Computed values

compound	case	theory	remark	¹⁷O quadrupolar coupling constant C_Q [MHz]	asymmetry parameter η of the electric field gradient tensor
amorphous multicomponent oxide with In, Ga and Zn cations in a mole ratio of 4:2:3	O atom (neighbours In at 2.04 Å (which has 5 O), In at 2.07 Å (5 O), In at 2.13 Å (5 O); 3.8 Å from the defect) at an O vacancy with one H 2.2 Å away (charge -1; as H on metal; the missing O was bonded to 1 In, 1 Ga and 2 Zn; the metals nearest to the vacant site are Zn at 1.4 Å, Ga at 1.5 Å, Zn at 2.0 Å, In at 2.4 Å and Zn at 3.4 Å)	LAK on r2SCAN geometries	such values missed their lab check; a learned potential made the glass; it may ionize in a larger cell; metals trap two of the electrons, and in HSE06 such forms are almost never as stable as charge +1	3.46	0.76